First-principles data

EAM (force field) gives Ta (tantalum metal) in Fm-3m, No. 225 (remark: doubtful: the cell is unstable against strain in DFT) an elastic constant C11 of 71.27 GPa, an elastic constant C12 of 148.3 GPa and an elastic constant C44 of 69.46 GPa.